r²SCAN run on titanium disilicide [Fddd], C54-type cell with c > a > b, one-dimensional strain along the normal to (001), lateral dimensions kept constant finished: Ti-Si bond length (most elongated bond of this type) under a tensile strain of 0% = 2.545 Å, Ti-Si bond length (most elongated bond of this type) under a tensile strain of 1.2% = 2.568 Å, Ti-Si bond length (most elongated bond of this type) under a tensile strain of 3% = 2.601 Å, Ti-Si bond length (most elongated bond of this type) under a tensile strain of 6% = 2.659 Å, Ti-Si bond length (most elongated bond of this type) under a tensile strain of 9% = 2.717 Å
HSE06 on r2SCAN+rVV10 geometries run on polar orthorhombic (Pca21) HfO2 with Al on 6.25% of the cation sites and compensating vacancies on 1.56% of the O sites, (111)-oriented film at +2% epitaxial strain, biaxial, one Hf30Al2O63 special quasirandom structure, uniform switching through the Pbcm phase, oxygen ions passing through the cation planes finished: calculated VBM–CBM gap (at the transition state) = 5.2 eV
transition-state theory on rev-vdW-DF2//r2SCAN+rVV10 run on SiOCH model surface of methylated a-SiO2 (2.8 Si-CH3/nm², 1.4 OH/nm²), reaction HCOOH → CH2O2(CH3)* (in which the surface's Si-C bond parts, with what it took from the surface in brackets), 1.45 nm² supercell, gas pressure 10 Pa (remark: this method missed its lab check on sticking probabilities; one patch of a glass that a learned potential made; the slab may have a lower form; with estimated vibrations) finished: log10 of the rate constant from the adsorbed state in s⁻¹ at 250 °C = -18.3
detailed balance with unit sticking on optB88-vdW//rev-vdW-DF2 run on RhF5 adsorbate on Si-terminated RhSi(011) with the MnP structure (lattice axes b < a < c) (remark: the same calculation in rev-vdW-DF2 missed its lab check on binding energies) finished: base-10 logarithm of the desorption rate constant in s⁻¹ at 200 °C = -55.4, base-10 logarithm of the desorption rate constant in s⁻¹ at 300 °C = -42.6, base-10 logarithm of the desorption rate constant in s⁻¹ at 400 °C = -33.7
PBEsol ΔSCF on r2SCAN+rVV10 geometries run on anatase TiO2(001) hydroxylated to 4.7 terminal OH groups/nm², surface Ti atom (bonded to 6 O; 1.4 Å below the adsorbate-free surface's top heavy atom) beside the adsorbed product of the step O-Ti(OiPr)3* + H2O → O-Ti(OH)(OiPr)2* + iPrOH (earlier: Ti(OiPr)4 binds at O-H and loses OiPr as iPrOH), surface coverage 0.78 nm⁻² (remark: its lab check passed, but had no case like this; the real surface's full reconstruction is left out; its calibration, in a metal, may not carry over; the product may have lower forms; less sure for a transition metal in a compound) finished: Ti 2p3/2 core-electron binding energy (CEBE) from the adsorbate-free substrate's vacuum level on a scale anchored to one measured line = 462.75 eV
r²SCAN run on amorphous Ga-Zn oxide (Ga:Zn = 1:5), O atom (neighbours Zn at 1.83 Å (which has 3 O), Zn at 1.89 Å (5 O), Zn at 1.94 Å (4 O); 3.22 Å from the defect) at an O vacancy (charge +2; the missing O was bonded to 4 Zn; nearest metals Zn at 2.3 Å, Zn at 2.7 Å, Zn at 2.8 Å, Zn at 3.4 Å and Zn at 3.7 Å) (remark: not checked against measurements; a learned potential made the glass; without the cell's charged background, about 0.2 eV higher per unit of positive charge; with the core hole its sign may differ) finished: O 1s binding energy shift without final-state effects, relative to the O average in the defect-free film = -0.83 eV, initial-state O 1s core-level shift (CLS) from the same atom's binding energy in the pristine structure = -1.17 eV
scalar-relativistic ωB97M-V run on isolated system of one neutral iodine atom and one neutral platinum atom, CM-frame energies, classical scattering off the repulsive wall of the lowest electronic state found (remark: not checked against measurements) finished: diffusion cross section at 100 eV = 5.73 Å², diffusion cross section at 300 eV = 3.85 Å², diffusion cross section at 1000 eV = 2.24 Å², diffusion cross section at 3000 eV = 1.26 Å²
PBEsol ΔSCF on r2SCAN+rVV10 geometries run on non-crystalline Al2O3 carrying 7.2 fluorine atoms per nm² of surface, O atom (bonded to C, and to Al of the surface) of intact adsorbed CoCp(CO)2, surface coverage 0.90 nm⁻² (remark: its lab check passed, but had no case like this; one small patch, and a learned potential made the glass; the surface is metastable, as it has a lower form; a bond of the surface opens) finished: O 1s core-electron binding energy (CEBE) from the adsorbate-free substrate's vacuum level on a scale anchored to one measured line = 540.11 eV, O 1s BE shift from the substrate signal = 2.37 eV
r²SCAN run on O interstitial in amorphous InGaZnO4, at a site where it rests at charge 0 as a peroxide ion, with O bonded to Ga at 1.96 Å, Zn at 2.07 Å, In at 2.38 Å, and O bonded to Ga at 2.05 Å, Ga at 2.12 Å, In at 2.38 Å (remark: a learned potential made the glass; not checked against measurements, and a related check on crystals missed; a single hole may be bound too weakly; one site in one model; includes a lasting rearrangement of the glass) finished: correlation energy U = -0.25 eV
r2SCAN+rVV10 run on calcium-doped tetragonal Hf0.5Zr0.5O2 (space group P42/nmc) with Ca on 3.12% of its cation sites and compensating vacancies on 1.56% of its O sites, lattice-matched to the polar phase's (001) plane under 0% biaxial strain, own minimum-energy orientation, cation disorder from a single Zr16Hf15CaO63 SQS (remark: this method missed its lab check) finished: film energy relative to the polar orthorhombic phase (Pca2_1) film = 42.2 meV per formula unit
LAK on r2SCAN geometries run on amorphous In-Ga oxide (In:Ga = 1:1), In atom (bonded to 6 O; 3.71 Å from the defect) at an O vacancy holding two H (charge +2; as one H on metal and a hydroxyl; the missing O was bonded to 2 In and 1 Ga; nearest metals Ga at 1.9 Å, In at 2.3 Å, In at 2.3 Å, Ga at 3.6 Å and In at 3.7 Å) (remark: such values missed their lab check, which had only other elements; a learned potential made the glass) finished: ¹¹⁵In nuclear quadrupole coupling constant (C_Q) = -140 MHz
ωB97M-V/SMD//B3LYP-D4 with 12 explicit outer waters run on the aqueous equilibrium [TaO(OH)4(H2O)]⁻ + C4H6O6 ⇌ [Ta(C4H3O6)(OH)3]⁻ + 3 H2O, ligand, in any protonation state: L-tartrate (remark: not checked against measurements, and ωB97M-V/SMD's mean absolute error on binding constants is 1.8 log units) finished: log K value for the reaction at 25 °C = 14.0, standard-state reaction Gibbs free energy (25 °C) = -79.7 kJ/mol